Task: estimate the r²SCAN+rVV10 result for NiPdTaTe₃ (nickel palladium tantalum telluride) in P2₁/m, no. 11.
Answer: elastic stiffness C46 13.4 GPa

Q: What does r²SCAN+U give for LiTi₂O₄ (lithium titanium oxide) in C2/m, no. 12?
A: The elastic stiffness C46 is 9.1 GPa.

Q: What does DFT-r2SCAN give for Nb₆WGa intermetallic in Pm3̄, no. 200?
A: The elastic stiffness C11 is 321 GPa, the elastic stiffness C12 is 125 GPa and the elastic stiffness C44 is 63.7 GPa.

Q: What does r²SCAN+rVV10 give for Ba₂SmInTe₅ (barium samarium indium telluride) in Cmc2₁, no. 36?
A: The elastic stiffness C11 is 69.5 GPa, the elastic stiffness C12 is 18.5 GPa, the elastic stiffness C13 is 27.3 GPa, the elastic stiffness C22 is 45.9 GPa, the elastic stiffness C23 is 22.2 GPa and the elastic stiffness C33 is 47.6 GPa.

Q: What does DFT-r2SCAN give for SrPtSn2Ge in I4mm?
A: The elastic stiffness C11 is 118 GPa, the elastic stiffness C12 is 44.1 GPa, the elastic stiffness C13 is 58.1 GPa, the elastic stiffness C33 is 120 GPa, the elastic stiffness C44 is 33.8 GPa and the elastic stiffness C66 is 29.3 GPa.

Q: What does DFT-r2SCAN give for Ga₃Al₈ intermetallic in C2/m, no. 12?
A: The elastic stiffness C44 is 28.0 GPa, the elastic stiffness C55 is 22.9 GPa, the elastic stiffness C66 is 33.6 GPa, the elastic stiffness C15 is -2.3 GPa, the elastic stiffness C25 is 0.2 GPa and the elastic stiffness C35 is -2.8 GPa.

Q: What does DFT-r2SCAN give for V₆MoAl intermetallic in Amm2, no. 38?
A: The elastic stiffness C11 is 271 GPa, the elastic stiffness C12 is 151 GPa, the elastic stiffness C13 is 156 GPa, the elastic stiffness C22 is 278 GPa, the elastic stiffness C23 is 144 GPa and the elastic stiffness C33 is 272 GPa.

Task: estimate the DFT-r2SCAN result for NbW₂MoB₄ (niobium tungsten molybdenum boride) in Amm2, no. 38.
Answer: elastic stiffness C11 578 GPa, elastic stiffness C12 204 GPa, elastic stiffness C13 217 GPa, elastic stiffness C22 554 GPa, elastic stiffness C23 212 GPa and elastic stiffness C33 552 GPa

Task: estimate the DFT-r2SCAN result for CaAg₂TeSe₄ in Imma, no. 74.
Answer: elastic stiffness C11 89.0 GPa, elastic stiffness C12 50.7 GPa, elastic stiffness C13 44.9 GPa, elastic stiffness C22 84.3 GPa, elastic stiffness C23 47.6 GPa and elastic stiffness C33 65.0 GPa

Task: estimate the r²SCAN+U result for SrCaCrNbO₆ in Pc, no. 7.
Answer: elastic stiffness C44 102 GPa, elastic stiffness C55 97.1 GPa, elastic stiffness C66 105 GPa, elastic stiffness C15 -1.5 GPa, elastic stiffness C25 -2.3 GPa and elastic stiffness C35 5.4 GPa

Task: estimate the r²SCAN+rVV10 result for La4IrAsTe2 in P2/m.
Answer: elastic stiffness C11 113 GPa, elastic stiffness C12 36.7 GPa, elastic stiffness C13 46.6 GPa, elastic stiffness C22 99.0 GPa, elastic stiffness C23 43.0 GPa and elastic stiffness C33 98.0 GPa

Q: What does DFT-r2SCAN give for Y3Mg2Au3Sn in Amm2?
A: The elastic stiffness C44 is 36.5 GPa, the elastic stiffness C55 is 49.1 GPa and the elastic stiffness C66 is 45.3 GPa.

Task: estimate the r²SCAN+rVV10 result for C₁₈H₁₈Cl₂F₄N₂Pd in P1̄, no. 2.
Answer: elastic stiffness C44 7.2 GPa, elastic stiffness C55 7.4 GPa, elastic stiffness C66 2.9 GPa, elastic stiffness C14 0.4 GPa, elastic stiffness C15 2.2 GPa and elastic stiffness C16 -2.2 GPa

Q: What does DFT-r2SCAN give for AgMnAsS₃ in P4₃22, no. 95?
A: The elastic stiffness C11 is 74.9 GPa, the elastic stiffness C12 is 44.2 GPa, the elastic stiffness C13 is 29.9 GPa, the elastic stiffness C33 is 81.0 GPa, the elastic stiffness C44 is 12.2 GPa and the elastic stiffness C66 is 24.9 GPa.

Task: estimate the DFT-r2SCAN result for Y4Ga2Te in I-42d.
Answer: elastic stiffness C11 128 GPa, elastic stiffness C12 33.6 GPa, elastic stiffness C13 23.9 GPa, elastic stiffness C33 126 GPa, elastic stiffness C44 26.5 GPa and elastic stiffness C66 30.1 GPa

Task: estimate the DFT-r2SCAN result for Pd₄GaAl₃ intermetallic in R3, no. 146.
Answer: elastic stiffness C15 0.1 GPa